First-principles data

r2SCAN predicts that a sodium(101) slab (P42/mnm) has a surface energy of 0.24 J/m^2. As measured, Na (Im-3m) has a mean surface energy of 0.28 J/m².
PBEsol gives Y10Rh3Pd27 (I4/m) a shear modulus μ of 64 GPa and an E-modulus of 167 GPa.
r2SCAN+rVV10 predicts that a stannous sulfate(100) slab (Pnma) (remark: about 1.8 eV less on a face of like energy; the crystal distorts in a learned potential) has an ionization potential (semilocal DFT) of 8.26 eV and a depth of the conduction band minimum below the vacuum level in semilocal DFT of 3.83 eV.
r2SCAN gives ReTc3 intermetallic (P63/mmc) an incompressibility of 336 GPa.